First-principles data

Crystal; Symmetry; Case; Theory; Remark; Ionization energy [eV]; experiment
rutile GeO2; P42/mnm; (001) surface, 5.8 Å film; HSE06@PBE; -; 9.47; -
In2TeS; -; two-dimensional (2D) nanosheet; r²SCAN; doubtful; 5.86; -
In2GaSb3; P3m1; (11-20) surface, 4.5 Å film; RPBE+D3; -; 4.54; -
SnGe3; R3m, #160; (11-20)-oriented surface, 10.6 Å film, hydrogen-capped; GGA-PBE; -; 4.43; -
BiSbSeTe2; -; Si substituting for Sb in a sheet, 1 in 4; LAK; doubtful; 4.58; -
alpha-SnS; Pnma, #62; (110)-oriented surface, 3.8 Å film; HSEsol; -; 5.74; SnS (Pnma): ionisation energy = 4.71 eV (single crystal, 300 K, XPS)
Ge2N2O; Imm2, #44; (110)-oriented surface, 5.9 Å film; PBEsol+D3; -; 6.35; -
antifluorite Mg2Sn; Fm-3m; (111) surface, 7.9 Å film; GGA-PBEsol; -; 3.59; -
InScZnO4; R3m, #160; (11-20)-oriented surface, 8.5 Å film; PW91; -; 5.30; -
InBAs2; R3m, #160; (11-20)-oriented surface, 5.7 Å film; GGA-PBEsol; -; 4.29; -
PbSnSSe; R3m, #160; (11-20)-oriented surface, 4.3 Å film; HSE; -; 5.13; -
NbSiC2; P6_3mc, #186; (10-10)-oriented surface, 5.5 Å film; DFT-LDA; -; 5.31; -